Calculated properties

formula & space group & system & method & result \\
\hline
half-Heusler MnNiSb & F-43m & 121Sb Mössbauer spectrum & r²SCAN & δ(Sb) relative to InSb 1.97 mm/s; e²qQ for Sb 0.00 mm/s \\
VCa$_2$O$_4$ & No. 14 & - & r2SCAN+U shifted to the HSE06 gap & index of refraction at 589 nm for light polarized 13° from the c-axis 1.90; n(589 nm) at 37° from the a axis 1.98; refractive index n$_b$ at 589 nm 2.01 \\
CsSmGeS4 & P212121 & - & r2SCAN+rVV10 & energy separation between the two highest valence bands 0.00 eV \\
ScPtAs & P-62m & - & r²SCAN & (ρλ)_max (worst transport axis) 170 ×10⁻¹⁶ Ω m² \\
V2NiRh3 & Cmmm & - & r²SCAN & bulk modulus B$_0$ 245 GPa \\
Al$_2$IrHf & No. 63 & - & r²SCAN & intraband plasma frequency 4.22 eV; root-mean-square Fermi velocity 5.41 ×10⁵ m/s; interconnect figure of merit ρλ 16.4 ×10⁻¹⁶ Ω m²; smallest intraband plasma frequency 3.01 eV; ω$_p$,max 5.38 eV; resistivity × MFP along the best axis 10.6 ×10⁻¹⁶ Ω m² \\
CrBaF$_5$ & No. 15 & - & r2SCAN+U & V/N 17 Å³ per atom \\
GaMnSe$_3$ & No. 12 & - & r2SCAN+rVV10 & average QTAIM atomic volume of Mn 13.1 Å3; average QTAIM atomic volume of Ga 14.5 Å3; average QTAIM atomic volume of Se 30.7 Å3 \\
UCa$_2$Tl$_3$S$_6$ & No. 12 & - & HSE06 & calculated direct band gap 2.43 eV \\
RhNi$_2$Co & No. 119 & - & r²SCAN & L* 86; a* 0.00; CIELAB b* 1; CIE 1976 a,b chroma 1 \\
C7H7ClO4 & P-1 & - & r²SCAN & r2SCAN E$_g$ w/o SOC 2.86 eV \\
MnZn$_2$CuS$_4$ & No. 121 & - & r²SCAN & number of 3d electrons per copper atom in filled states 9.6; occupied Cu 3d band center relative to the Fermi level -2.12 eV; number of 3d electrons per zinc atom in filled states 10; occupied Zn 3d band center relative to the Fermi level -6.75 eV; number of 3d electrons per manganese atom in filled states 5.3; occupied Mn 3d band center relative to the Fermi level -2.87 eV \\
N$_2$H$_5$BF$_4$ & No. 15 & - & r2SCAN+SOC & valence-band spin splitting 0.00 meV; valence-band spin-splitting constant 0.00 eV Å; spin splitting of the conduction band 0.00 meV; conduction-band spin-splitting constant α 0.00 eV Å \\
Cu$_3$IrLa$_2$ & No. 69 & - & r²SCAN & V/N 21 Å³ per atom \\
RbTlCaBr4 & I4mm & - & r2SCAN+rVV10 shifted to the HSE06 gap & static refractive index n(0) 1.79; high-frequency dielectric constant 3.20; real refractive index (589 nm) 1.83; long-wavelength Δn 0.045; refractive-index anisotropy at 589 nm 0.049; V-number 25 \\
NpY$_2$PbO$_8$ & No. 65 & - & r²SCAN & ΔH$_f$ -2.9 eV/atom \\